First-principles data

| Crystal | Space group | Method | Result |
|---|---|---|---|
| SrAgIn$_3$ | I4mm, #107 | r²SCAN | C$_{abs}$/V of a small sphere in water (400–700 nm) 14 μm²/μm³; C$_{abs}$/V of a small sphere in water (700–1350 nm) 5.8 μm²/μm³ |
| Ca$_4$As$_2$Te | Fd-3m, #227 | r²SCAN+rVV10 | m*$_{DOS}$ (electrons) 0.51 m_0; effective DOS N$_c$ (T = 300 K) 9.2e+18 cm⁻³; energy separation to the next conduction band 0.83 eV; hole eff. mass 2.3 m_0; m$_h$* (DOS) 8.5 m_0; valence-band effective DOS at 300 K 6.2e+20 cm⁻³ |